Simulation summary

With HSE06 on r2SCAN geometries, we obtain for an In atom (bonded to 6 O; to 7 O without the defect; 2.64 Å from the defect) at an O vacancy (charge 0; the missing O was bonded to 3 In and 1 Ga; nearest metals Ga at 1.6 Å, In at 2.0 Å, In at 2.6 Å, In at 2.6 Å and In at 3.6 Å) in amorphous InGaZnO_x (In/Ga/Zn molar ratio 3/2/1) (remark: such values missed their lab check, which had only other elements; a learned potential made the glass) a nuclear quadrupole interaction constant C_Q(¹¹⁵In) of -285 MHz.

With LAK on r2SCAN geometries, we obtain for an In atom (bonded to 5 O; 3.59 Å from the defect) at interstitial H (charge -1; as a hydroxyl; nearest metals Zn at 2.4 Å, In at 2.5 Å, Zn at 2.6 Å, In at 2.8 Å and In at 3.1 Å) in amorphous In-Zn oxide (In:Zn = 2:1) (remark: such values missed their lab check, which had only other elements; a learned potential made the glass; metals trap two of the electrons, and in HSE06 such forms are almost never as stable as charge +1; includes a lasting rearrangement of the glass) a nuclear quadrupole interaction constant C_Q(¹¹⁵In) of -91 MHz.

With r²SCAN, we obtain for an In atom (bonded to 6 O; 3.22 Å from the defect) at an O vacancy holding two H (charge +2; as one H on metal and a hydroxyl; the missing O was bonded to 2 In and 2 Ga; nearest metals Ga at 1.9 Å, In at 2.2 Å, In at 2.3 Å, Ga at 3.3 Å and Ga at 3.5 Å) in amorphous In-Ga-O with In:Ga = 2:1 (remark: such values missed their lab check, which had only other elements; a learned potential made the glass) a nuclear quadrupole interaction constant C_Q(¹¹⁵In) of 318 MHz and an asymmetry η_Q of the quadrupole coupling tensor of 0.42.

Calculations on an In atom (bonded to 5 O; 3.68 Å from the defect) at an O vacancy holding one H (charge +1; as H on metal; the missing O was bonded to 3 Zn; nearest metals Zn at 1.7 Å, Zn at 1.8 Å, Zn at 2.7 Å, Zn at 2.9 Å and Zn at 3.2 Å) in amorphous In-Zn-O with In:Zn = 1:2 with LAK on r2SCAN geometries (remark: such values missed their lab check, which had only other elements; a learned potential made the glass) yield a nuclear quadrupole interaction constant C_Q(¹¹⁵In) of 287 MHz.

With HSE06 on r2SCAN geometries, we obtain for an In atom (bonded to 6 O; 3.76 Å from the defect) at an O vacancy holding one H (charge -1; as H on metal; the missing O was bonded to 4 In; nearest metals In at 2.0 Å, In at 2.2 Å, In at 2.3 Å, In at 2.4 Å and Zn at 3.3 Å) in amorphous In-Zn oxide (In:Zn = 5:1) (remark: such values missed their lab check, which had only other elements; a learned potential made the glass; it may ionize in a larger cell; metals trap two of the electrons, and in HSE06 such forms are almost never as stable as charge +1) a nuclear quadrupole interaction constant C_Q(¹¹⁵In) of 175 MHz.

With LAK on r2SCAN geometries, we obtain for an In atom (bonded to 6 O; 2.50 Å from the defect) at interstitial H (charge +1; as a hydroxyl; nearest metals In at 2.4 Å, In at 2.4 Å, In at 2.5 Å, In at 2.7 Å and In at 3.5 Å) in amorphous In2O3 (remark: such values missed their lab check, which had only other elements; a learned potential made the glass; the structure isn't a minimum in HSE06) a nuclear quadrupole interaction constant C_Q(¹¹⁵In) of 94 MHz.

Calculations on an In atom (bonded to 6 O; to 5 O without the defect; 2.80 Å from the defect) at interstitial H (charge -1; as a hydroxyl; nearest metals Ga at 2.3 Å, In at 2.7 Å, In at 2.8 Å, In at 2.9 Å and In at 3.1 Å) in amorphous In-Ga-O with In:Ga = 3:1 with r²SCAN (remark: such values missed their lab check, which had only other elements; a learned potential made the glass; metals trap two of the electrons, and in HSE06 such forms are almost never as stable as charge +1; includes a lasting rearrangement of the glass) yield a nuclear quadrupole interaction constant C_Q(¹¹⁵In) of 149 MHz and an asymmetry η_Q of the quadrupole coupling tensor of 0.74.

With r²SCAN, we obtain for an In atom (bonded to 6 O at 2.08 to 2.41 Å) in amorphous InGaZnO_x (In/Ga/Zn molar ratio 2/1/3) (defect-free, quenched sample 5) (remark: such values missed their lab check, which had only other elements; a learned potential made the glass) a nuclear quadrupole interaction constant C_Q(¹¹⁵In) of 182 MHz and an asymmetry η_Q of the quadrupole coupling tensor of 0.54.

Calculations on an In atom (bonded to 6 O; 3.53 Å from the defect) at interstitial H (charge -1; as a hydroxyl; nearest metals Zn at 2.5 Å, In at 2.6 Å, In at 2.8 Å, In at 2.9 Å and In at 3.3 Å) in amorphous InGaZnO_x (In/Ga/Zn molar ratio 10/1/1) with HSE06 on r2SCAN geometries (remark: such values missed their lab check, which had only other elements; a learned potential made the glass; it may ionize in a larger cell; metals trap two of the electrons, and in HSE06 such forms are almost never as stable as charge +1) yield a nuclear quadrupole interaction constant C_Q(¹¹⁵In) of 303 MHz.

With LAK on r2SCAN geometries, we obtain for an In atom (bonded to 5 O; 3.25 Å from the defect) at interstitial H (charge -1; as H on metal; nearest metals Ga at 1.7 Å, In at 1.9 Å, Ga at 3.1 Å, Ga at 3.2 Å and In at 3.2 Å) in amorphous In-Ga-O with In:Ga = 1:2 (remark: such values missed their lab check, which had only other elements; a learned potential made the glass; usually not the lowest form at this charge; includes a lasting rearrangement of the glass) a nuclear quadrupole interaction constant C_Q(¹¹⁵In) of -141 MHz.

With r²SCAN, we obtain for an In atom (with a share of the trapped electrons; neighbours O at 2.15, 2.20, 2.26, 2.37 and 2.51 Å; nearest metal Ga at 2.81 Å; 1.71 Å from the defect) at an O vacancy with one H 2.6 Å away (charge -1; as H on metal; the missing O was bonded to 3 In and 1 Zn; the metals nearest to the vacant site are Ga at 1.7 Å, In at 1.7 Å, In at 2.5 Å, In at 2.9 Å and Zn at 3.2 Å) in amorphous In-Ga-Zn oxide (In:Ga:Zn = 4:1:1) (remark: such values missed their lab check, which had only other elements; a learned potential made the glass; metals trap two of the electrons, and in HSE06 such forms are almost never as stable as charge +1) a nuclear quadrupole interaction constant C_Q(¹¹⁵In) of -190 MHz and an asymmetry η_Q of the quadrupole coupling tensor of 0.32.

Calculations on an In atom (bonded to 4 O at 2.05 to 2.13 Å) in amorphous In-Ga-O with In:Ga = 1:1 (defect-free, quenched sample 5) with HSE06 on r2SCAN geometries (remark: such values missed their lab check, which had only other elements; a learned potential made the glass) yield a nuclear quadrupole interaction constant C_Q(¹¹⁵In) of 238 MHz.